| compound | system | functional | remark | result |
|---|---|---|---|---|
| silicon (100)-(2×1) with a single hydrogen on each dimer atom | etch step (*Si)SiF3 + HF(g) + NH3(g) → *SiH + NH3(g) + SiF4(g) (HF breaking the last Si-Si back bond, with NH3 as the proton's relay; once the site has reacted with 2 HF), 1.18 nm^2 surface supercell | transition-state theory on r2SCAN+rVV10 | this method missed its lab check on barriers; a higher saddle may lie on the way | log10 of the unimolecular rate constant in s⁻¹ at 25 °C, intermediate to transition state 3.3; log10 of the unimolecular rate constant in s⁻¹ at 250 °C, intermediate to transition state 7.6; log10 of the unimolecular rate constant in s⁻¹ at 600 °C, intermediate to transition state 9.9 |
| alpha-cristobalite SiO2 (101) surface, single silanol coverage 4.9 /nm² | reaction O-WF5* + GeH4 → O-WHF4* + GeH3F (ligand swap with a co-reactant; following O-H* + WF6 → O-WF5* + HF; the grafted W is bonded to one O of the surface), periodic surface cell, 1.63 nm² | transition-state theory on ωB97M-V//r2SCAN+rVV10 | not checked against measurements; the products lie above the transition state | base-10 logarithm of the rate constant (s⁻¹) at 300 °C, with the adsorbed state as the initial state -1.4; base-10 logarithm of the rate constant (s⁻¹) at 400 °C, with the adsorbed state as the initial state 0.4 |
| clean Si(001)-2×1 | reaction PH3(g) → PH2* + H* (dissociative adsorption; PH2 goes to the Si atom and H to the Ge atom) at the two atoms of one dimer (bare Si and bare Ge), 2.36 nm² cell | transition-state theory on RPBE//r2SCAN+rVV10 | r2SCAN+rVV10 missed its lab check on barriers | base-10 logarithm of the rate constant (s⁻¹) at 800 °C, with the adsorbed state as the initial state 8.9; base-10 logarithm of the rate constant (s⁻¹) at 1000 °C, with the adsorbed state as the initial state 9.5 |